First-principles data

Task: estimate the r2SCAN result for RhGaAl2 (Cmcm).
Answer: volume 15 Å³/atom

Task: estimate the r2SCAN result for orthorhombic Cs₂Zn₃O₄ (Ibam).
Answer: distance to the next valence band 0.00 eV